Simulation summary

Within PET-MAD-S 1.6 (machine-learned potential), Ca3Ag2Zn (space group No. 65) is found to have a modulus of rigidity (Hill average) of 20.18 GPa, an E_VRH of 52.07 GPa, a νH of 0.290, a polycrystalline longitudinal elastic wave velocity vl of 3.900 km/s, a transverse sound velocity vt of the polycrystalline aggregate of 2.120 km/s and a ΘD (elastic) of 241.7 K.
Within r2SCAN+SOC, HfWSi2C4 (space group No. 156) is found to have an average DOS within approximately ±0.2 eV of the Fermi level of 0.293 states/eV per atom.
Sb3Al2N5 (space group No. 119) was studied in PBEsol, where its lowest zone-center optical phonon frequency (negative if imaginary) equals -35.46 cm⁻¹.
Within TASK, Te2As2S (space group No. 166) is found to have a calculated lowest direct bandgap of 0.976 eV.
Within PBEsol, BaRhIrSi2 (space group I-4m2) is found to have a νH of 0.203, a polycrystalline longitudinal elastic wave velocity vl of 4.389 km/s, a transverse sound velocity vt of the polycrystalline aggregate of 2.679 km/s and a ΘD (elastic) of 326.4 K.
Within PBEsol, AgGaTe2 (space group I-42d) (-2.25% uniaxial strain along [110]) is found to have a lowest zone-center optical phonon frequency (negative if imaginary) of 30.63 cm⁻¹.
Within PBEsol, CdSnSiO5 (space group No. 15) (-2.4% uniaxial strain along [001]) is found to have an E_strained − E_unstrained of 3.786 meV atom⁻¹ and a uniaxial stress (+ tensile, − compressive) of -4.187 GPa.
Within HSEsol, NbRuIrCo (space group No. 47) is found to have a lowest zone-center optical phonon frequency (negative if imaginary) of 155.0 cm⁻¹.
Within PBEsol, RbGaSbH (space group No. 156) is found to have a cell volume per atom of 25.5 Å³ per atom.
Within MACE-MPA-0 (machine-learned potential), Hf3TiCN3 (space group P4/mmm) (remark: without LO-TO splitting) is found to have an ω_max(Γ) of 594 cm⁻¹.
β-SeO2 (+1.6% biaxial strain in the (001) plane) was studied in GW (G₀W₀@r2SCAN), where its calculated lowest direct bandgap equals 5.743 eV.
Within HSE06, AuAg5 (space group No. 123) (remark: doubtful: it includes the strain energy of another functional's geometry) is found to have an E_form of -0.02 eV atom⁻¹.
LaRu2GeAs (space group No. 107) was studied in HSE06, where its bulk modulus equals 135 GPa.
Within HSE06, In3Ga2P2Sb3 (space group No. 5) (+1.6% biaxial strain in the (010) plane, other dimensions held) is found to have a calculated band gap Eg of 0.62 eV.
Within r2SCAN, ZrV4W (space group F-43m) (on the lattice of TiV4W) is found to have an electron-phonon coupling parameter of 0.968 and an electron mean free path at 300 K of 1.528 nm.
Within PBEsol, anatase TiO2 is found to have a calculated band gap Eg of 2.11 eV. When it is measured, the band gap is 3.2 eV (anatase).
Within MACE-MPA-0 (machine-learned potential), CuAgSO4 (space group I-4) is found to have an E_form of -1.00 eV atom⁻¹.
Within MEAM (force field), PtNi5 (space group No. 187) (-0.75% biaxial strain in the (0001) plane) (remark: without LO-TO splitting) is found to have an ω_max(Γ) of 293 cm⁻¹.
Within HISS, MgAuGaSe3 (space group No. 8) (on the lattice of MgAgGaSe3) is found to have a calculated lowest direct bandgap of 1.104 eV.
ZnIn2SiO6 (space group R-3) was studied in SCAN+rVV10 (remark: doubtful), where its hole conductivity effective mass (directional harmonic mean) equals 1.455 m₀.
Within GW (G₀W₀@r2SCAN), MgVO3 (space group No. 63) is found to have a calculated band gap Eg of 3.78 eV.
Within PET-OMAD-S (machine-learned potential), V2CuAl (space group No. 139) is found to have a lowest zone-center optical phonon frequency (negative if imaginary) of 194.0 cm⁻¹.
Within PBEsol, HfZrAs2S2 (space group No. 44) is found to have a calculated band gap Eg of 0.00 eV.
K2RbSc3Te6 (space group Cm) was studied in r2SCAN, where its static k value equals 14.1.
ZrCu2Ge (space group No. 225) was studied in r2SCAN, where its lowest zone-center optical phonon frequency (negative if imaginary) equals 129.2 cm⁻¹.
Within MACE-MPA-0 (machine-learned potential), Ba2AgAuO4 (space group No. 12) is found to have a cell volume per atom of 18.7 Å³ per atom.
Within r2SCANh, Ca2MgN2 (space group No. 12) (+1% biaxial strain in the (001) plane) is found to have a calculated lowest direct bandgap of 1.235 eV.
LaLuAg2Cu2Zn6 (space group No. 44) (+1.6% biaxial strain in the (010) plane) was studied in r2SCAN, where its distance from Lu to its farthest first-shell neighbor equals 3.043 Å and its ε⊥ (normal to the (010) plane) equals -1.342 %.
Within r2SCAN, Fe3Co4Ge (space group P4/mmm) is found to have an a of 4.027 Å, a cell parameter along the c axis of 5.705 Å, a ρ of 8.541 g/cm^3, an average nearest-neighbor distance ⟨dNN⟩ of 2.460 Å, a d_min(Fe–first shell) of 2.453 Å and a distance from Fe to its farthest first-shell neighbor of 2.482 Å.
Within PET-OMAD-S (machine-learned potential), Ca2AuP (space group Fm-3m) is found to have a cell volume per atom of 21.8 Å³ per atom.
IrPdNi2Ge2 (space group No. 99) was studied in PBEsol, where its single-crystal elastic constant C33 equals 345.3 GPa, its single-crystal elastic constant C44 equals 55.33 GPa, its Drude plasma energy ħω_p averaged over directions equals 3.531 eV, its free-carrier plasma energy in the ab plane equals 3.686 eV, its free-carrier plasma energy in the c direction equals 3.198 eV and its ρ0λ averaged over transport directions equals 16.95 10⁻¹⁶ Ω m².
Within PBEsol+U, BeCdZn2S4 (space group R3m) is found to have a calculated lowest direct bandgap of 1.861 eV.